Computed values

* wurtzite AlN (P63mc), O on N's site next to Si on Al's site, charge -1, spin 1/2, about Cs symmetry, nucleus: Al with 4 N at 1.87 to 1.91 Å, 5.13 Å from the atom with the most spin, mean of 2 alike: HSE06 aluminum-27 nuclear quadrupole coupling eQV_zz/h 3.26 MHz, EFG asymmetry (Vxx − Vyy)/Vzz 0.47, atomic spin population (Voronoi partitioning) 0.006 electrons, Ns↑ − Ns↓ in the atom's PAW sphere 0.002 electrons, p-orbital spin population in the atom's PAW sphere 0.002 electrons
* theta-Al2O3, (V_Al–N_O) defect complex, charge -3, spin 1/2, on the Al site with 4 O at a mean 1.77 Å and the O site with 3 Al at a mean 1.83 Å, about Cs symmetry, nucleus: Al with 4 O at 1.75 to 1.78 Å, 4.25 Å from the atom with the most spin: r2SCAN on HSE06 geometries aluminum-27 nuclear quadrupole coupling eQV_zz/h 4.91 MHz, atomic spin population (Voronoi partitioning) 0.002 electrons